DFT results

Li2H4O2BrI in Pmm2, no. 25 | MACE-MPA-0 (machine-learned potential) | formation energy: -1.34 eV per atom
YRhIn2 in Cmcm, no. 63 | PBEsol+DMFT | largest lasting magnetic moment of any d shell in the paramagnetic regime: 0.000 μ_B | largest instantaneous d-shell moment m_inst: 1.147 μ_B | quasiparticle mass enhancement: 1.024